Simulation summary

HSE06 gives the europium(II) molybdate(001) surface (#88) (8.6 Å film) a calculated E_gap of 0.7 eV.
HSE06 gives the (10-10) surface of LaPt4Zn2Al (R-3m) (3.7 Å film) a calculated E_gap of 0.0 eV.
HISS+SOC gives CaPt2Ga2 (P4/nmm) a calculated E_gap of 0.0 eV.
HSE06 predicts that Zr₅NO₂ (#15) has a calculated E_gap of 0.0 eV.
PBEsol gives the (110) surface of DyAl (Pm-3m) (5.0 Å film) a calculated E_gap of 0.0 eV.
r2SCAN predicts that LaInZnTeSe2 (Pm) has a calculated E_gap of 1.1 eV.
HSE06 gives Ca₄Rh₄SnSi₂GeN₄ (#6) a calculated E_gap of 0.0 eV.
HSE06 gives an ultrathin sheet of Ag₂CrBr₆ (#148) (1 layer) a calculated E_gap of 0.0 eV.
HSE06 gives the (11-20) surface of ZnO (R3m) (8.1 Å film) a calculated E_gap of 2.9 eV. As measured, bulk ZnO (phase not stated) has a band gap of 3.25 eV (host of activated phosphor).
HSE06 predicts that Co₃AuN (#221) has a calculated E_gap of 0.0 eV.
HSE06 predicts that the Hf₅C₄N(001) surface (#87) (4.6 Å film) has a calculated E_gap of 0.0 eV.
LDA gives Cu₂HgGeS₂Te₂ (#42) a calculated E_gap of 0.0 eV.